{"formula": "intermediate of the gas-phase protolysis WH2Cp2 + PH3 → WH(PH2)Cp2 + H2", "case": "singlet spin state, its reacting bonds limited to the old tungsten–hydrogen and the new tungsten–phosphorus", "xc": "ωB97X-D3(BJ)", "H-H distance (bond that the reaction forms) [Å]": 1.73, "H-H Mayer bond order (bond that the reaction forms)": 0.03}
{"formula": "transition state of the gas-phase protolysis TaH3Cp2 + PH3 → TaH2(PH2)Cp2 + H2", "case": "singlet-state reaction", "xc": "ωB97X-D3(BJ)", "H-H distance (forming bond) [Å]": 0.91, "H-H Mayer bond order (forming bond)": 0.42}
{"formula": "gas-phase protonolysis TS for GeH4 + H2O2 → GeH3OOH + H2", "case": "singlet-state reaction", "xc": "ωB97X-D3(BJ)", "H-H distance (forming bond) [Å]": 1.06, "H-H Mayer bond order (forming bond)": 0.44}